Simulation summary

| compound | symmetry | method | calculated band gap E_g [eV] |
|---|---|---|---|
| In5P2Sb3 | I-4m2 | HISS | 0.69 |
| HgCd2STe2 | C2 | DFT-HSE06 | 0.92 |